{"compound": "RaPd2P2", "space_group": "I4/mmm", "method": "DFT-r2SCAN", "calculated bandgap energy [eV]": 0.00}
{"compound": "Na2ZrF6", "space_group": "C2/c", "method": "DFT-r2SCAN", "calculated bandgap energy [eV]": 7.01}
{"compound": "BaZn(CO3)2", "space_group": "R-3", "method": "DD-r²SCANH with spin-orbit coupling", "calculated bandgap energy [eV]": 8.08}
{"compound": "Li2RuGe", "space_group": "F-43m", "method": "DFT-r2SCAN", "calculated bandgap energy [eV]": 0.00}
{"compound": "Ra7Ba25O32", "space_group": "Pm-3m", "method": "DFT-HSE06", "calculated bandgap energy [eV]": 3.14}
{"compound": "Cu2IBr", "space_group": "P4/nmm", "method": "DFT-HSE06", "calculated bandgap energy [eV]": 2.32}
{"compound": "ScSiTe", "space_group": "Cmcm", "method": "DFT-PBE", "calculated bandgap energy [eV]": 0.00}
{"compound": "AlGeSe", "space_group": "P-3m1", "method": "DFT-HSE06", "calculated bandgap energy [eV]": 1.45}
{"compound": "Li2HfN2", "space_group": "P-3m1", "method": "DFT-HSE06", "calculated bandgap energy [eV]": 2.93}
{"compound": "NaYO2", "space_group": "R-3m", "method": "an optimally tuned hybrid with spin-orbit coupling", "calculated bandgap energy [eV]": 7.10}
{"compound": "LaSI", "space_group": "P4/nmm", "method": "DD-r²SCANH with spin-orbit coupling", "calculated bandgap energy [eV]": 3.74}
{"compound": "reidite (ZrSiO4)", "method": "DFT-r2SCAN", "calculated bandgap energy [eV]": 4.74, "lab value": "ZrSiO4 (phase not stated): band gap = 6.5 eV (approximate)"}